Simulation summary

- LiMgInMo3O12 (P-1): r2SCAN meta-GGA B/G 2.23, longitudinal acoustic velocity 5.18 km s⁻¹, transverse sound velocity 2.75 km s⁻¹, average elastic wave velocity vm 3.07 km s⁻¹, Debye temperature 372 K, glass limit of κ_lat 0.99 W m-1 K-1
- Ir3Si5 (P21/c): r2SCAN meta-GGA B/G 1.71, longitudinal acoustic velocity 5.99 km s⁻¹, transverse sound velocity 3.44 km s⁻¹, average elastic wave velocity vm 3.82 km s⁻¹, Debye temperature 463 K, glass limit of κ_lat 1.2 W m-1 K-1
- Y4MgAl2 (R-3m): r2SCAN meta-GGA (remark: metallic, and in good metals electrons carry most of the heat) B/G 1.70, longitudinal acoustic velocity 4.89 km s⁻¹, transverse sound velocity 2.81 km s⁻¹, average elastic wave velocity vm 3.12 km s⁻¹, Debye temperature 309 K, glass limit of κ_lat 0.65 W m-1 K-1
- Na2SiO3 (Cmc21): r2SCAN meta-GGA B/G 1.83, longitudinal acoustic velocity 6.69 km s⁻¹, transverse sound velocity 3.76 km s⁻¹, average elastic wave velocity vm 4.19 km s⁻¹, Debye temperature 534 K, glass limit of κ_lat 1.5 W m-1 K-1
- La6Al2GeS14 (P3): r2SCAN meta-GGA B/G 1.96, longitudinal acoustic velocity 4.89 km s⁻¹, transverse sound velocity 2.69 km s⁻¹, average elastic wave velocity vm 3.00 km s⁻¹, Debye temperature 311 K, glass limit of κ_lat 0.69 W m-1 K-1
- CaPt2O6 (P-31m): r2SCAN meta-GGA (remark: metallic, and in good metals electrons carry most of the heat) B/G 2.42, longitudinal acoustic velocity 4.72 km s⁻¹, transverse sound velocity 2.43 km s⁻¹, average elastic wave velocity vm 2.73 km s⁻¹, Debye temperature 346 K, glass limit of κ_lat 0.97 W m-1 K-1
- CaMgIr4 (F-43m): r2SCAN meta-GGA (remark: metallic, and in good metals electrons carry most of the heat) B/G 2.95, longitudinal acoustic velocity 4.56 km s⁻¹, transverse sound velocity 2.20 km s⁻¹, average elastic wave velocity vm 2.48 km s⁻¹, Debye temperature 286 K, glass limit of κ_lat 0.75 W m-1 K-1
- ordered Hf0.2Zr0.8Zn (P4/mmm): r2SCAN meta-GGA (remark: metallic, and in good metals electrons carry most of the heat) B/G 2.20, longitudinal acoustic velocity 4.86 km s⁻¹, transverse sound velocity 2.59 km s⁻¹, average elastic wave velocity vm 2.89 km s⁻¹, Debye temperature 327 K, glass limit of κ_lat 0.81 W m-1 K-1
- Zn(O2)F2 (P2/c): r2SCAN+rVV10 B/G 2.22, longitudinal acoustic velocity 3.50 km s⁻¹, transverse sound velocity 1.86 km s⁻¹, average elastic wave velocity vm 2.08 km s⁻¹, Debye temperature 261 K, glass limit of κ_lat 0.71 W m-1 K-1
- Ba2(C2HO4)2(C2O4)·2H2O (P21/c): r2SCAN+rVV10 B/G 3.53, longitudinal acoustic velocity 3.91 km s⁻¹, transverse sound velocity 1.77 km s⁻¹, average elastic wave velocity vm 2.00 km s⁻¹, Debye temperature 262 K, glass limit of κ_lat 0.80 W m-1 K-1
- Ti3Rh4Au (R-3m): r2SCAN meta-GGA (remark: metallic, and in good metals electrons carry most of the heat) B/G 7.34, longitudinal acoustic velocity 4.84 km s⁻¹, transverse sound velocity 1.64 km s⁻¹, average elastic wave velocity vm 1.87 km s⁻¹, Debye temperature 227 K, glass limit of κ_lat 0.75 W m-1 K-1
- La2Pd6BAs (R-3m): r2SCAN meta-GGA (remark: metallic, and in good metals electrons carry most of the heat) B/G 3.10, longitudinal acoustic velocity 4.41 km s⁻¹, transverse sound velocity 2.09 km s⁻¹, average elastic wave velocity vm 2.36 km s⁻¹, Debye temperature 265 K, glass limit of κ_lat 0.68 W m-1 K-1
- Mg5MnS6 (C2/m): r2SCAN meta-GGA B/G 1.45, longitudinal acoustic velocity 7.30 km s⁻¹, transverse sound velocity 4.38 km s⁻¹, average elastic wave velocity vm 4.84 km s⁻¹, Debye temperature 554 K, glass limit of κ_lat 1.3 W m-1 K-1
- BaCu2S2 (I41/amd): r2SCAN meta-GGA B/G 3.34, longitudinal acoustic velocity 3.66 km s⁻¹, transverse sound velocity 1.69 km s⁻¹, average elastic wave velocity vm 1.91 km s⁻¹, Debye temperature 194 K, glass limit of κ_lat 0.46 W m-1 K-1
- La4ScIn5 (P4/mmm): r2SCAN meta-GGA (remark: metallic, and in good metals electrons carry most of the heat) B/G 2.18, longitudinal acoustic velocity 3.60 km s⁻¹, transverse sound velocity 1.92 km s⁻¹, average elastic wave velocity vm 2.14 km s⁻¹, Debye temperature 207 K, glass limit of κ_lat 0.44 W m-1 K-1
- La5Ga2Te2 (Cmce): r2SCAN+rVV10 (remark: metallic, and in good metals electrons carry most of the heat) B/G 2.37, longitudinal acoustic velocity 3.54 km s⁻¹, transverse sound velocity 1.84 km s⁻¹, average elastic wave velocity vm 2.06 km s⁻¹, Debye temperature 195 K, glass limit of κ_lat 0.41 W m-1 K-1
- Zn2SiS4 (I-42m): r2SCAN meta-GGA B/G 1.76, longitudinal acoustic velocity 5.21 km s⁻¹, transverse sound velocity 2.96 km s⁻¹, average elastic wave velocity vm 3.29 km s⁻¹, Debye temperature 357 K, glass limit of κ_lat 0.82 W m-1 K-1
- Dy3InN (Pm-3m): r2SCAN meta-GGA (remark: metallic, and in good metals electrons carry most of the heat) B/G 1.34, longitudinal acoustic velocity 4.53 km s⁻¹, transverse sound velocity 2.77 km s⁻¹, average elastic wave velocity vm 3.06 km s⁻¹, Debye temperature 325 K, glass limit of κ_lat 0.71 W m-1 K-1
- W2Co3Rh3 (Pm): r2SCAN meta-GGA (remark: metallic, and in good metals electrons carry most of the heat) B/G 2.06, longitudinal acoustic velocity 5.66 km s⁻¹, transverse sound velocity 3.07 km s⁻¹, average elastic wave velocity vm 3.43 km s⁻¹, Debye temperature 434 K, glass limit of κ_lat 1.2 W m-1 K-1
- Zr3Ir2CuGa2Al (Amm2): r2SCAN meta-GGA (remark: metallic, and in good metals electrons carry most of the heat) B/G 2.11, longitudinal acoustic velocity 5.23 km s⁻¹, transverse sound velocity 2.82 km s⁻¹, average elastic wave velocity vm 3.14 km s⁻¹, Debye temperature 364 K, glass limit of κ_lat 0.92 W m-1 K-1
- Cr2IrAl2B2 (Cmmm): r2SCAN meta-GGA (remark: metallic, and in good metals electrons carry most of the heat) B/G 1.40, longitudinal acoustic velocity 7.55 km s⁻¹, transverse sound velocity 4.57 km s⁻¹, average elastic wave velocity vm 5.05 km s⁻¹, Debye temperature 687 K, glass limit of κ_lat 1.9 W m-1 K-1
- ordered Ga1.5Al0.5O3 (R-3): r2SCAN meta-GGA B/G 2.10, longitudinal acoustic velocity 8.16 km s⁻¹, transverse sound velocity 4.41 km s⁻¹, average elastic wave velocity vm 4.92 km s⁻¹, Debye temperature 695 K, glass limit of κ_lat 2.1 W m-1 K-1
- YCuAg2 (Cmcm): r2SCAN meta-GGA (remark: metallic, and in good metals electrons carry most of the heat) B/G 2.72, longitudinal acoustic velocity 4.16 km s⁻¹, transverse sound velocity 2.07 km s⁻¹, average elastic wave velocity vm 2.32 km s⁻¹, Debye temperature 259 K, glass limit of κ_lat 0.65 W m-1 K-1
- Sr2YF8 (P-1): r2SCAN meta-GGA B/G 2.02, longitudinal acoustic velocity 4.61 km s⁻¹, transverse sound velocity 2.52 km s⁻¹, average elastic wave velocity vm 2.81 km s⁻¹, Debye temperature 349 K, glass limit of κ_lat 0.94 W m-1 K-1
- Mg2PtGe (P63/mmc): r2SCAN meta-GGA (remark: metallic, and in good metals electrons carry most of the heat) B/G 1.80, longitudinal acoustic velocity 4.82 km s⁻¹, transverse sound velocity 2.73 km s⁻¹, average elastic wave velocity vm 3.03 km s⁻¹, Debye temperature 347 K, glass limit of κ_lat 0.84 W m-1 K-1
- LaY3Ag4 (P4/mmm): r2SCAN meta-GGA (remark: metallic, and in good metals electrons carry most of the heat) B/G 2.68, longitudinal acoustic velocity 3.79 km s⁻¹, transverse sound velocity 1.89 km s⁻¹, average elastic wave velocity vm 2.12 km s⁻¹, Debye temperature 217 K, glass limit of κ_lat 0.50 W m-1 K-1
- CaLaPt4Sn2 (P-6m2): r2SCAN meta-GGA (remark: metallic, and in good metals electrons carry most of the heat) B/G 2.49, longitudinal acoustic velocity 3.54 km s⁻¹, transverse sound velocity 1.81 km s⁻¹, average elastic wave velocity vm 2.03 km s⁻¹, Debye temperature 218 K, glass limit of κ_lat 0.52 W m-1 K-1
- LaYMg17 (R3m): r2SCAN meta-GGA (remark: metallic, and in good metals electrons carry most of the heat) B/G 1.29, longitudinal acoustic velocity 5.98 km s⁻¹, transverse sound velocity 3.69 km s⁻¹, average elastic wave velocity vm 4.07 km s⁻¹, Debye temperature 418 K, glass limit of κ_lat 0.89 W m-1 K-1
- Ba2PdPt3Al4 (P-4m2): r2SCAN meta-GGA (remark: metallic, and in good metals electrons carry most of the heat) B/G 4.41, longitudinal acoustic velocity 3.61 km s⁻¹, transverse sound velocity 1.51 km s⁻¹, average elastic wave velocity vm 1.71 km s⁻¹, Debye temperature 184 K, glass limit of κ_lat 0.48 W m-1 K-1
- Zn2MoO4(TeO3) (P21): r2SCAN meta-GGA B/G 1.99, longitudinal acoustic velocity 4.15 km s⁻¹, transverse sound velocity 2.27 km s⁻¹, average elastic wave velocity vm 2.54 km s⁻¹, Debye temperature 312 K, glass limit of κ_lat 0.83 W m-1 K-1
- V2CrRh9 (P4/mmm): r2SCAN meta-GGA (remark: metallic, and in good metals electrons carry most of the heat) B/G 1.62, longitudinal acoustic velocity 6.53 km s⁻¹, transverse sound velocity 3.80 km s⁻¹, average elastic wave velocity vm 4.21 km s⁻¹, Debye temperature 527 K, glass limit of κ_lat 1.4 W m-1 K-1
- SrCo2GeAs (I4mm): r2SCAN meta-GGA (remark: metallic, and in good metals electrons carry most of the heat) B/G 1.39, longitudinal acoustic velocity 4.54 km s⁻¹, transverse sound velocity 2.75 km s⁻¹, average elastic wave velocity vm 3.04 km s⁻¹, Debye temperature 346 K, glass limit of κ_lat 0.82 W m-1 K-1